Simulation summary

Within GGA-PBE, a neutral Si vacancy defect (Vac_Si) (site 3 of 3) in ZrSi5C6 (space group R3) (simulation box of 24 atoms) is found to have an average outward breathing displacement of the defect's nearest neighbours of 0.112 Å and a largest displacement magnitude among host-lattice atoms of 0.154 Å.

Within GGA-PBEsol, a neutral Ga antisite on the Sb site (Ga_Sb) (next to 2 Al and 2 Ga) in ordered Ga0.875Al0.125P0.75Sb0.25 (space group Pm) (simulation box of 32 atoms) is found to have an average outward breathing displacement of the defect's nearest neighbours of -0.155 Å and a largest displacement magnitude among host-lattice atoms of 0.213 Å.

A neutral Na vacancy (site 3 of 3) in Na3GdBr6 (space group R3) (30-atom cell) was studied in GGA-PBE, where its average outward breathing displacement of the defect's nearest neighbours equals 0.106 Å and its largest displacement magnitude among host-lattice atoms equals 0.115 Å.

Within GGA-PBE, a neutral Al vacancy defect (Vac_Al) (13-fold site) in CoAl3 (space group P4/mmm) (simulation box of 32 atoms) is found to have an average outward breathing displacement of the defect's nearest neighbours of -0.028 Å and a largest displacement magnitude among host-lattice atoms of 0.076 Å.

A neutral Te-on-Zr antisite in ZrTe (space group P-6m2) (36-atom cell) was studied in GGA-PBEsol, where its average outward breathing displacement of the defect's nearest neighbours equals 0.128 Å and its largest displacement magnitude among host-lattice atoms equals 0.407 Å.

A neutral Si vacancy defect (Vac_Si) (site 7 of 9) in ordered Ge0.25Si0.75 (space group P3m1) (simulation box of 48 atoms) was studied in GGA-PBEsol, where its average outward breathing displacement of the defect's nearest neighbours equals -0.117 Å and its largest displacement magnitude among host-lattice atoms equals 0.473 Å.

Within PBE+D3(BJ), a neutral Te vacancy defect (Vac_Te) (6-fold site) in Sb2Te3 (space group R-3m) (simulation box of 35 atoms) is found to have an average outward breathing displacement of the defect's nearest neighbours of -0.137 Å and a largest displacement magnitude among host-lattice atoms of 0.161 Å.

A neutral O vacancy defect (Vac_O) (site 1 of 5) in ordered KTa0.5Nb0.5O3 (space group Pm) (simulation box of 30 atoms) was studied in GGA-PBEsol, where its average outward breathing displacement of the defect's nearest neighbours equals 0.157 Å and its largest displacement magnitude among host-lattice atoms equals 0.232 Å.

A neutral Al vacancy in Ag2GaAlSe4 (space group I-4) (32-atom cell) was studied in GGA-PBEsol (remark: doubtful), where its average outward breathing displacement of the defect's nearest neighbours equals -0.247 Å and its largest displacement magnitude among host-lattice atoms equals 0.375 Å.

Within GGA-PBE, a neutral Ge-on-Si antisite (site 2 of 3) in Ge5Si3 (space group P3m1) (32-atom cell) is found to have an average outward breathing displacement of the defect's nearest neighbours of 0.038 Å and a largest displacement magnitude among host-lattice atoms of 0.047 Å.

A neutral O vacancy (next to 4 Ba and 2 Sr) in Ba5SrO6 (space group C2/m) (24-atom cell) was studied in GGA-PBEsol, where its average outward breathing displacement of the defect's nearest neighbours equals 0.102 Å and its largest displacement magnitude among host-lattice atoms equals 0.140 Å.

A neutral Ni vacancy defect (Vac_Ni) in B20 NiSi (space group P2_13) (simulation box of 32 atoms) was studied in GGA-PBE, where its average outward breathing displacement of the defect's nearest neighbours equals -0.080 Å and its largest displacement magnitude among host-lattice atoms equals 0.148 Å.

A neutral C antisite on the N site (C_N) (site 5 of 5) in Hf3Zr3CN5 (space group Cm) (simulation box of 36 atoms) was studied in GGA-PBE, where its average outward breathing displacement of the defect's nearest neighbours equals -0.006 Å and its largest displacement magnitude among host-lattice atoms equals 0.022 Å.

A neutral As vacancy defect (Vac_As) (site 1 of 5) in Al6PAs5 (space group P3m1) (simulation box of 36 atoms) was studied in LDA, where its average outward breathing displacement of the defect's nearest neighbours equals -0.301 Å and its largest displacement magnitude among host-lattice atoms equals 0.450 Å.

Within GGA-PBE, a neutral Ga vacancy defect (Vac_Ga) in Nb2GaC MAX phase (simulation box of 32 atoms) is found to have an average outward breathing displacement of the defect's nearest neighbours of -0.013 Å and a largest displacement magnitude among host-lattice atoms of 0.080 Å.

A neutral Ga-on-Al antisite in GaAlAsSb (space group R3m) (28-atom cell) was studied in GGA-PBE, where its average outward breathing displacement of the defect's nearest neighbours equals 0.011 Å and its largest displacement magnitude among host-lattice atoms equals 0.019 Å.